DFT results

When the (100) surface of Cu2FeSnS4 (I-42m) (8.1 Å film) is calculated with HSE06 hybrid DFT (remark: not the ground state), the net magnetic moment μ is 0.50 μ_B/atom. We ran r2SCAN meta-GGA on Fe replacing In (site 5 of 8) in In8PAs7 (Cm, #8) (sublattice concentration 1/16) and found that its calculated energy of the lowest unoccupied state relative to the highest occupied state is 0.110 eV. When Tl2Cu2SnSe4 (Fmm2, #42) is calculated with HSE06 hybrid DFT, the E_form is -0.40 eV atom⁻¹. When Bi2Sb4SeTe8 (Cm, #8) is calculated with r²SCAN+D3(BJ) (remark: doubtful), the conduction-band effective mass is 0.15 m_e. We ran DFT-LDA on SrGe2As2 (R-3m, #166) and found that its E_form is -0.45 eV atom⁻¹. When a neutral vacancy on the Ti sublattice in Ti2NbB4 (Immm, #71) (35-atom cell, chemical potentials of the pure elements) is calculated with PET-OMat-S (machine-learned potential), the formation energy E_f is 4.56 eV. We ran PET-OMAD-S (machine-learned potential) on Ti substituting for Ca in CaZnPtGe2 (I-4m2) (1 in 5) and found that its ΔE_sub is 2.01 eV. We ran optB86b-vdW on Ti replacing P in Ag3PSe4 (Pmn21, #31) (sublattice concentration 1/4) (remark: doubtful: it includes the strain energy of another functional's geometry) and found that its ΔE_sub is -2.32 eV. When In3Al4P6As (Cm) is calculated with HSE06 hybrid DFT, the calculated largest spacing between adjacent energy levels near the Fermi level is 2.160 eV and the calculated energy of the lowest unoccupied state relative to the highest occupied state is 2.160 eV. When InGaNSb (Pmn21, #31) is calculated with r²SCAN+D4, the mean density of states in a window of roughly ±0.4 eV centred on E_F is 0.151 states/eV per atom. When Ca replacing Ba (9-fold site) in Ba3Hf2O7 (I4/mmm, #139) (sublattice concentration 1/6) is calculated with HSE06 hybrid DFT (remark: doubtful: it includes the strain energy of another functional's geometry), the ΔE_sub is 0.30 eV. We ran r2SCAN meta-GGA on Sc3GaO (P63/mmc, #194) and found that its E_form is -1.61 eV atom⁻¹. When HfZr2AlN (Cmcm, #63) is calculated with AM05, the mean density of states in a window of roughly ±0.4 eV centred on E_F is 0.583 states/eV per atom. When a neutral V vacancy in V2MoFe (P4/mmm) (32-atom cell) is calculated with r2SCAN meta-GGA, the average outward relaxation of the first-neighbor shell around the defect is 0.006 Å and the displacement d_max of the most displaced host atom is 0.069 Å. We ran r2SCAN meta-GGA on the neutral H interstitial in Fe4Co2PtNi (P4/mmm, #123) (32-atom cell, chemical potentials of the pure elements) (remark: doubtful: it includes the strain energy of another functional's geometry) and found that its formation energy E_f is 0.35 eV. When Cd3Zn2Se2Te3 (Imm2, #44) is calculated with PET-OMat-S (machine-learned potential), the polycrystalline shear modulus in the Voigt-Reuss-Hill approximation is 16.95 GPa, the polycrystalline Young's modulus (Hill) is 44.69 GPa, the Poisson's ratio (Hill) is 0.318, the aggregate compressional wave velocity V_P is 3.422 km/s, the transverse elastic wave velocity in the polycrystal is 1.767 km/s and the elastic-constant Debye temperature T_D is 187.8 K. We ran r2SCAN meta-GGA on Na3LiC2O6 (P-6m2) (remark: doubtful) and found that its directionally averaged hole effective mass (harmonic mean) is 1.996 m_e. When Ti3VS8 (Immm) is calculated with DFT-LDA (remark: doubtful: it includes the strain energy of another functional's geometry), the E_form is -1.21 eV atom⁻¹. When NaLaTi2O6 (R3) is calculated with PBE0, the calculated largest spacing between adjacent energy levels near the Fermi level is 4.564 eV and the calculated energy of the lowest unoccupied state relative to the highest occupied state is 4.564 eV. We ran vdW-DF2 on IrRu8 (C2/m) and found that its mean density of states in a window of roughly ±0.4 eV centred on E_F is 1.071 states/eV per atom. When Rb2CuCl2Br2 (P21/c, #14) is calculated with GGA-PBEsol (remark: doubtful: the k-mesh, or the interpolation on it, may be too coarse), the largest local magnetic moment (spin contribution) is 0.000 μ_B. When a neutral vacancy on the Se sublattice (site 9 of 9) in Hf4TaSSe9 (P1, #1) (30-atom cell, chemical potentials of the pure elements) is calculated with PET-OMAD-S (machine-learned potential) (remark: doubtful: it includes the strain energy of another functional's geometry), the formation energy E_f is 3.03 eV. When Li replacing Zr in ZrS (P4/nmm, #129) (with 12.5% lithium) is calculated with r²SCAN+SOC, the mean density of states in a window of roughly ±0.4 eV centred on E_F is 0.468 states/eV per atom. When Al substituting for In (site 4 of 5) in In7GaP6Sb2 (Cm) (1 in 14) is calculated with HSE06 hybrid DFT, the calculated largest spacing between adjacent energy levels near the Fermi level is 1.058 eV and the calculated energy of the lowest unoccupied state relative to the highest occupied state is 1.058 eV.